DFT results

We ran MACE-MPA-0 (machine-learned potential) on O₈SiSn₃ (No. 71) (biaxially strained by +0.75% in the (001) plane) and found that its strain energy is 1.793 meV atom⁻¹ and its avg. in-plane stress (+ = tension) is 3.294 GPa.
When AlBN2 (R3m) (-1% biaxial strain in the (0001) plane) is calculated with DFT (PBEsol) (remark: without LO-TO splitting), the top zone-centre optical mode is 1025 cm⁻¹.